- RuCl on Al-terminated RuAl(100) with a preadsorbed CH₃ density of 5.6 × 10¹⁴ cm⁻², 1.07 nm² cell: r2SCAN+rVV10//rev-vdW-DF2 (remark: the same calculation in rev-vdW-DF2 missed its lab check on clean surfaces) energy of formation from Ru(s), HCl(g) and H₂(g) -0.19 eV, change in adsorbate binding energy from the clean surface (positive = weakened, negative = strengthened) 0.05 eV
- MoCp(CO) adsorbed on Mo(321): RPBE//rev-vdW-DF2 (remark: the same calculation in rev-vdW-DF2 missed its lab check) reaction energy to form it from solid molybdenum and gaseous CH₄, H₂O and H₂ 6.02 eV